Q: What does DFT-r2SCAN give for AuPd2Mg3H3 (space group P2/m)?
A: The ΔEf is -0.41 eV per atom.

Q: What does DFT-r2SCAN give for Pr4Sc3Rh5O18 (space group P21)?
A: The optical dielectric constant is 7.91, the frequency of the lowest-lying optical mode is 36 cm⁻¹, the highest zone-centre phonon wavenumber with the longitudinal-optical (LO) correction is 722 cm⁻¹, the highest principal index of refraction is 2.93 and the maximum principal value of the scandium Born effective charge tensor is 6.12 e.